Crystal, Symmetry, Functional, Remark, Result
CuMnScSe3 (copper manganese scandium selenide), P2_1/m, DFT-r2SCAN, elastically unstable, elastic constant (C46) 8.8 GPa
La-Ir-Al compound LaIrAl4, Pmma, DFT-r2SCAN, -, elastic constant (C11) 161 GPa; elastic constant (C12) 68.9 GPa; elastic constant (C13) 55.3 GPa; elastic constant (C22) 210 GPa; elastic constant (C23) 54.8 GPa; elastic constant (C33) 172 GPa
La2Ni4AlGe3 (lanthanum nickel aluminum germanide), P-4m2, DFT-r2SCAN, -, elastic constant (C11) 195 GPa; elastic constant (C12) 62.1 GPa; elastic constant (C13) 98.5 GPa; elastic constant (C33) 157 GPa; elastic constant (C44) 57.8 GPa; elastic constant (C66) 32.1 GPa
Tb3Ru2Ge3, Cmcm, DFT-r2SCAN, -, elastic constant (C11) 194 GPa; elastic constant (C12) 86.8 GPa; elastic constant (C13) 61.8 GPa; elastic constant (C22) 158 GPa; elastic constant (C23) 59.1 GPa; elastic constant (C33) 205 GPa